- MoZrS4 (space group Pm, monoclinic): PBEsol+DMFT long-time d-shell moment in the paramagnet (maximum over sites) 0.323 μ_B, largest unscreened (instantaneous) d-shell local moment 1.774 μ_B, QP mass enhancement 1.139